Computed values

r2SCAN+rVV10 run on monoclinic thallium plutonium bromide TlPuBr₄ in C2/m, #12 finished: CBM effective mass = 7.40 m₀
DFT-r2SCAN run on orthorhombic cerium rhodium selenide CeRhSe₃ in Pnma, #62 finished: computed direct band gap = 0.50 eV
r2SCAN+rVV10 run on CsNaNp2Cl8 in C2/m finished: mean atomic volume = 28.4 Å3/atom
DFT-r2SCAN run on orthorhombic barium ruthenium oxide Ba₄Ru₃O₁₀ in Cmce, #64 finished: magnetic moment per atom = 0.00 Bohr magnetons per atom